Simulation summary

Formula & Case & Method & Remark & Result \\
\hline
gas-phase ligand exchange Nb((CH3)3CN)(N(CH3)2)3 + AlH3 → NbH((CH3)3CN)(N(CH3)2)2 + AlH2(N(CH3)2) & - & r²SCAN-D4//ωB97X-D3(BJ) & not checked against measurements & reaction enthalpy at 298 K -11.3 kJ/mol \\
amorphous HfO$_2$ with 6.7 OH per 100 Å² of surface & reaction HfCp2Cl2 → HfC10H10Cl* + Cl* (HfCp2Cl2 = dichlorobis(cyclopentadienyl)hafnium), 1.19 nm² cell & optB88-vdW//r²SCAN+rVV10 & not checked against measurements; one patch of a glass that a learned potential made & reaction energy (from the separated reactants to the adsorbed products) -1.41 eV \\
alpha-GaN & antimony-for-gallium substitution, charge +1, spin 1/2, about C3v symmetry, nucleus: N with 3 Ga at 1.97 Å and 1 Sb at 2.07 Å, 3.44 Å from the atom with the most spin, mean of 3 alike & HSE & - & net p spin on the atom (in its PAW sphere) 0.093 electrons \\
a-In–Ga–Zn–O with cation ratio In:Ga:Zn = 10:1:1 & O atom (bonded to 4 In; 3.83 Å from the defect) at interstitial H (charge -1; as a hydroxyl; nearest metals Ga at 2.4 Å, In at 2.8 Å, In at 3.0 Å, In at 3.1 Å and In at 3.1 Å) & HSE06 on r²SCAN geometries & such values missed their lab check; a learned potential made the glass; metals trap two of the electrons, and in HSE06 such forms are almost never as stable as charge +1; includes a lasting rearrangement of the glass & quadrupole coupling C_Q of ¹⁷O 2.39 MHz \\
amorphous indium-zinc oxide (1:3 In:Zn) & O atom (bonded to 2 In and 2 Zn; 3.80 Å from the defect) at an O vacancy holding two H (charge +2; as one H on metal and a hydroxyl; the missing O was bonded to 1 In and 3 Zn; nearest metals Zn at 2.0 Å, Zn at 2.3 Å, Zn at 2.4 Å, In at 2.4 Å and Zn at 3.2 Å) & HSE06 on r²SCAN geometries & such values missed their lab check; a learned potential made the glass & quadrupole coupling C_Q of ¹⁷O -2.04 MHz \\
gaseous TeOCl & name: chlorooxotellurium & ωB97M-V//ωB97X-D3(BJ) & a ground state's spin is unsure & change in the anion's energy on relaxing from the neutral's geometry -0.20 eV \\
fluorinated wurtzite ZnO(10-10), with 11.9 F per nm² & top Zn atom (originally bonded to 4 F and 1 O) carrying 2 Me2amd (the surface has 2 F fewer; Me2amd = N,N'-dimethylacetamidinate), 1.34 nm² cell & r²SCAN+rVV10 & the surface is metastable, as it has a lower form & Bader charge of the Zn atom 1.28 e; total Bader charge of the ligands -0.92 e; outward displacement of the Zn atom 1.65 Å; length of the Zn atom's shortest bond to the surface 1.97 Å; number of the Zn atom's remaining bonds to the surface 2 \\
first intermediate in the cleavage of the Ge–Si bond of the SiGe cluster model GeH(SiH$_3$)F-SiH$_3$ by HF$_2$⁻ in water & 3 further explicit waters, etchant at 1 mol/L, associative path; at this point: adduct & ωB97M-V/SMD//B3LYP-D4 & - & Ge-Si Wiberg bond order (bond to the leaving group) 0.97; intrinsic atomic orbital charge on the central Ge 0.53 e; intrinsic atomic orbital charge on the leaving Si 0.45 e \\
Langmuir–Hinshelwood step Al(CH$_3$)$_3$* + MoOCl$_3$* → Al(CH$_3$)$_3$Cl* + MoOCl$_2$* on Mo(110) & - & harmonic transition-state theory on RPBE//rev-vdW-DF2 & a pose with a barely broken bond is lower; only an estimate, as no saddle converged & log10 of the backward rate constant in s⁻¹ (300 °C, per site at unit coverages) 2.0 \\
bixbyite Y$_2$O$_3$ & nitrogen-for-oxygen substitution, charge 0, spin 1/2, about C1 symmetry, nucleus: Y with 5 O at 2.22 to 2.33 Å and 1 N at 2.42 Å, 2.42 Å from the atom with the most spin & HSE & the isotropic part lacks core polarization & isotropic ⁸⁹Y hyperfine coupling a -27.9 MHz; axial ⁸⁹Y hyperfine coupling b (A∥ = a + 2b) -7.63 MHz \\
rock-salt MgO & lithium interstitial defect, with the pure elements as reservoirs & HSE & a lower state may be missing; not checked against measurements & formation energy with Fermi level in mid gap 1.96 eV; most stable charge with Fermi level in mid gap 1 e; formation energy with Fermi level at valence band top (charge +1) -1.31 eV \\
amorphous SiO$_2$ with 4.1 OH per 100 Å² of surface & reaction O-[C5H13O2Si]* + HfCp2Me2 → O-Hf(C5H5)2Me* + [C5H13O2Si]Me (HfCp2Me2 = bis(cyclopentadienyl)dimethylhafnium) at a full inhibitor layer of trimethoxy(propyl)silane (bound by Si(nPr)(OMe)3 + H* → SiC5H13O2* + CH4O; 2.8 per nm²), 1.45 nm² cell, gas at 10 Pa & transition-state theory on r²SCAN+rVV10 & not checked against measurements; from a constrained structure, not a true saddle; one patch of a glass that a learned potential made; the final products' energy is unknown; the slab has a lower form; with estimated vibrations & log10 of the net rate per site in s⁻¹, ignoring competing reactions (150 °C) -33.7; log10 of the net rate per site in s⁻¹, ignoring competing reactions (250 °C) -27.6; log10 of the net rate per site in s⁻¹, ignoring competing reactions (350 °C) -23.5 \\
gaseous GeCl3 & name: trichlorogermyl radical & ωB97M-V//ωB97X-D3(BJ) & not checked against measurements & vertical ionization energy 9.64 eV; adiabatic ionization energy 8.49 eV; vertical electron affinity 2.90 eV; adiabatic electron affinity 3.87 eV; anion vertical detachment energy 4.50 eV \\
gaseous Cu(OH)2 & name: dihydroxocopper & PBE0-D3(BJ)//ωB97X-D3(BJ) & not checked against measurements & vertical ionization energy 10.46 eV; adiabatic ionization energy 10.16 eV \\
hydrogen interstitial in a-In$_2$O$_3$ & mean over samples & HISS + transition-state theory with r²SCAN prefactors & a learned potential made the glass; the activation energy is too high, to judge by measurements & log10 of the defect's diffusivity in cm²/s (charge +1, at 100 °C) -19.1; log10 of the defect's diffusivity in cm²/s (charge +1, at 200 °C) -15.3; log10 of the defect's diffusivity in cm²/s (charge +1, at 300 °C) -12.9; log10 of the defect's diffusivity in cm²/s (charge +1, at 400 °C) -11.2 \\
bare Ru(0001) & surface Ru atom (bonded to 9 Ru, and to C and Al of the adsorbate; 0.1 Å above the adsorbate-free surface's top heavy atom; one of 2 alike) beside the adsorbed product of the step AlMe3 → AlMe2* + Me*, coverage 0.99 per nm² & r²SCAN ΔSCF on r²SCAN+rVV10 geometries & its lab check passed, but had no case like this; the product may have lower forms & core-level Ru 3d5/2 binding energy (from the Fermi level, calibrated to one measured line) 279.73 eV; core-level Ru 3d5/2 binding-energy shift (relative to the substrate's own line) -0.26 eV; initial-state part of the Ru 3d5/2 shift (relative to the substrate's own line) -0.27 eV; final-state (screening) part of the Ru 3d5/2 shift (relative to the substrate's own line) 0.01 eV \\